r²SCAN+rVV10 run on SiMe3F adsorbed on Si(111), with one H on each top Si atom, coverage 0.87 per nm², intact finished: d_min(H_ads···H_surf), nonbonded = 2.46 Å
r²SCAN+rVV10 run on SiMe4 adsorbed on AlN(0001), with NH2 on three in four of the top Al atoms and NH3 on the rest, coverage 1.00 per nm², intact (remark: the slab has an unscreened polarization field) finished: d_min(H_ads···H_surf), nonbonded = 2.24 Å
r²SCAN+rVV10 run on Ru(EtCp)2 adsorbed on 4H-SiC(0001), with one H on each top Si atom, coverage 1.02 per nm², intact finished: d_min(H_ads···H_surf), nonbonded = 2.22 Å
r²SCAN+rVV10 run on SiH2(NEt2)2 adsorbed on α-cristobalite SiO2(101) with 2.4 OSiMe3 and 2.4 OH per nm², coverage 0.61 per nm², intact (remark: one of several forms of this termination) finished: d_min(H_ads···H_surf), nonbonded = 2.01 Å
r²SCAN+rVV10 run on Si0.5Ge0.5(100)-(2×1) with H-capped dimers (one H per dimer atom) and adsorbed HI, coverage 0.82 per nm², intact (remark: one random arrangement of the alloy) finished: d_min(H_ads···H_surf), nonbonded = 1.82 Å, largest change in I-H bond length on adsorption = 0.014 Å
r²SCAN+rVV10 run on CoCp2 adsorbed on β-Si3N4(0001) with 6.0 F and 6.0 NH per nm², coverage 0.67 per nm², intact finished: d_min(H_ads···H_surf), nonbonded = 2.01 Å, largest change in Co-C bond length on adsorption = -0.052 Å, largest Δr(C–C) upon adsorption = -0.026 Å